revPBE run on CsCl-type RuTi finished: density of electronic states g(E) within roughly 0.2 eV on either side of the Fermi level = 0.255 states/eV per atom, Fermi-surface average of vF = 7.062 10⁵ m/s
r2SCAN run on Mo5Ag2 intermetallic [Fmmm], (001)-plane biaxial strain: -2.25%, cell clamped out of plane finished: density of electronic states g(E) within roughly 0.2 eV on either side of the Fermi level = 0.635 states/eV per atom, total energy per atom referenced to zero strain = 29.87 meV/atom, avg. in-plane stress (+ = tension) = -13.74 GPa
PW91 run on platinum palladium titanium germanide (PtPdTi2Ge4) [Pm] finished: density of electronic states g(E) within roughly 0.2 eV on either side of the Fermi level = 0.480 states/eV per atom
r2SCAN run on lithium gold antimonide (LiAuSb) [P4/nmm], (100) in-plane biaxial strain of -2% finished: density of electronic states g(E) within roughly 0.2 eV on either side of the Fermi level = 0.464 states/eV per atom, total energy per atom referenced to zero strain = 4.649 meV/atom, avg. in-plane stress (+ = tension) = -1.598 GPa
r2SCAN+rVV10 run on lithium molybdenum selenide (LiMo3Se6) [P-3m1] finished: density of electronic states g(E) within roughly 0.2 eV on either side of the Fermi level = 0.537 states/eV per atom
PBE run on FePd3B2 [Fmm2] (remark: not the ground state) finished: density of electronic states g(E) within roughly 0.2 eV on either side of the Fermi level = 0.672 states/eV per atom, spin polarisation in the vicinity of the Fermi level = -41.58 %, maximum spin magnetic moment on a single atom = 2.562 μ_B
PBEsol run on InAlB2Sb4 [Cm], (001) in-plane biaxial strain of -3% finished: density of electronic states g(E) within roughly 0.2 eV on either side of the Fermi level = 0.153 states/eV per atom, avg. in-plane stress (+ = tension) = -3.775 GPa
PBEsol run on tantalum vanadium nitride (TaVN2) [Imm2] (remark: doubtful) finished: density of electronic states g(E) within roughly 0.2 eV on either side of the Fermi level = 0.096 states/eV per atom
vdW-DF-C09 run on lead bismuth niobium oxide (Pb2BiNbO6) [P4/mmm] finished: density of electronic states g(E) within roughly 0.2 eV on either side of the Fermi level = 0.180 states/eV per atom
PBEsol run on zirconium tantalum carbide (ZrTa4C5) [R-3m], (0001) in-plane biaxial strain of +1.5% finished: density of electronic states g(E) within roughly 0.2 eV on either side of the Fermi level = 0.277 states/eV per atom, total energy per atom referenced to zero strain = 8.932 meV/atom, avg. in-plane stress (+ = tension) = 8.712 GPa
PBEsol run on lead iron tin oxide (PbFe2SnO6) [P4/mmm] finished: density of electronic states g(E) within roughly 0.2 eV on either side of the Fermi level = 0.432 states/eV per atom, spin polarisation in the vicinity of the Fermi level = -4.47 %, maximum spin magnetic moment on a single atom = 2.671 μ_B
PBEsol run on MnFeCoPd intermetallic [P4mm] finished: density of electronic states g(E) within roughly 0.2 eV on either side of the Fermi level = 1.204 states/eV per atom, Fermi-surface average of vF = 2.059 10⁵ m/s, spin polarisation in the vicinity of the Fermi level = 32.15 %, maximum spin magnetic moment on a single atom = 2.718 μ_B, intraband plasma frequency ωp (isotropic average) = 4.344 eV, intraband plasma frequency ωp (E ∥ ab) = 4.499 eV